Computed values

reduced-density amorphous InGaZnO4 (ρ = 5.53 g cm⁻³), In atom (with a share of the trapped electrons; neighbours O at 2.09, 2.23, 2.38 and 2.40 Å; nearest metal Zn at 2.65 Å; 1.89 Å from the defect) at an O vacancy (charge 0; the missing O was bonded to 1 In, 1 Ga and 2 Zn; nearest metals In at 1.9 Å, Zn at 2.0 Å, Zn at 2.2 Å, Ga at 2.3 Å and Zn at 3.6 Å)
functional: r²SCAN
remark: a learned potential made the glass
Δns in the atomic sphere relative to the same atom without the defect: 0.22